hexagonal BaPdO₃ (P6₃/mmc, hexagonal) / r2SCAN+rVV10 / density: 6.98 g/cm³ / energy above competing phases: 73 meV/atom / cohesive energy: 4.69 eV/atom